PdPtSb$_2$Y$_2$ [Pm] was studied in r2SCAN meta-GGA, where its electron occupation of the 4d subshell per yttrium atom equals 2.1, its yttrium 4d band centre (filled states only, valence band top at zero) equals -2.97 eV, its electron occupation of the 4d subshell per palladium atom equals 9.3, its palladium 4d band centre (filled states only, valence band top at zero) equals -3.81 eV, its electron occupation of the 5d subshell per platinum atom equals 9.0 and its platinum 5d band centre (filled states only, valence band top at zero) equals -3.86 eV.

CsK2Ag2Cl7 [I4/mmm] was studied in r²SCAN+rVV10, where its electron occupation of the 5p subshell per cesium atom equals 6.0, its centre of gravity of the occupied Cs 5p states with respect to the Fermi energy equals -6.82 eV, its electron occupation of the 3p subshell per potassium atom equals 6.0, its centre of gravity of the occupied K 3p states with respect to the Fermi energy equals -12.38 eV, its electron occupation of the 4d subshell per silver atom equals 9.5 and its centre of gravity of the occupied Ag 4d states with respect to the Fermi energy equals -3.60 eV.

Within r2SCAN meta-GGA, Ag3Bi3GeS8 [R-3m] is found to have an electron occupation of the 4d subshell per silver atom of 9.8, a silver 4d band centre (filled states only, valence band top at zero) of -3.46 eV, an electron occupation of the 6s subshell per bismuth atom of 2.0, a bismuth 6s band centre (filled states only, valence band top at zero) of -10.56 eV, an electron occupation of the 6p subshell per bismuth atom of 2.2 and an electron occupation of the 4s subshell per germanium atom of 1.3.

Na$_3$NpPb$_2$Se$_6$ [C2/m] was studied in r²SCAN+rVV10, where its electron occupation of the 4p subshell per selenium atom equals 4.7 and its centre of gravity of the occupied Se 4p states with respect to the Fermi energy equals -1.84 eV.

Within r2SCAN meta-GGA, AgO$_3$Pt [R-3] is found to have an electron occupation of the 4d subshell per silver atom of 9.7, a centre of gravity of the occupied Ag 4d states with respect to the Fermi energy of -2.55 eV, an electron occupation of the 5d subshell per platinum atom of 7.5, a centre of gravity of the occupied Pt 5d states with respect to the Fermi energy of -4.40 eV, an electron occupation of the 2p subshell per oxygen atom of 4.9 and a centre of gravity of the occupied O 2p states with respect to the Fermi energy of -4.08 eV.

Within r2SCAN meta-GGA, Ca3Ni2Rh2As4 [P-3m1] is found to have an electron occupation of the 4p subshell per arsenic atom of 4.1 and a centre of gravity of the occupied As 4p states with respect to the Fermi energy of -3.58 eV.

Within r2SCAN meta-GGA, LaYAu2 [Amm2] is found to have an electron occupation of the 5d subshell per gold atom of 9.5 and a centre of gravity of the occupied Au 5d states with respect to the Fermi energy of -5.09 eV.

C$_{22}$H$_{20}$F$_4$I$_2$N$_4$O$_2$ [P-1] was studied in r²SCAN+rVV10, where its electron occupation of the 2p subshell per nitrogen atom equals 3.6, its nitrogen 2p band centre (filled states only, valence band top at zero) equals -4.67 eV, its electron occupation of the 5p subshell per iodine atom equals 4.8, its iodine 5p band centre (filled states only, valence band top at zero) equals -1.67 eV, its electron occupation of the 2p subshell per fluorine atom equals 5.2 and its fluorine 2p band centre (filled states only, valence band top at zero) equals -6.38 eV.

Within r²SCAN+rVV10, AsBa$_8$Pd$_2$ [P-1] is found to have an electron occupation of the 4p subshell per arsenic atom of 5.0 and a centre of gravity of the occupied As 4p states with respect to the Fermi energy of -2.23 eV.

Ba$_3$BiO$_6$Sr [R-3] was studied in r2SCAN meta-GGA, where its electron occupation of the 2p subshell per oxygen atom equals 5.2 and its oxygen 2p band centre (filled states only, valence band top at zero) equals -2.59 eV.

LaNi$_9$Sc$_2$ [R-3m] was studied in r2SCAN meta-GGA, where its electron occupation of the 3d subshell per nickel atom equals 8.8 and its centre of gravity of the occupied Ni 3d states with respect to the Fermi energy equals -1.96 eV.

Within r2SCAN meta-GGA, FeGe$_2$Tb [P2$_1$/m] is found to have an electron occupation of the 4p subshell per germanium atom of 2.9 and a centre of gravity of the occupied Ge 4p states with respect to the Fermi energy of -3.42 eV.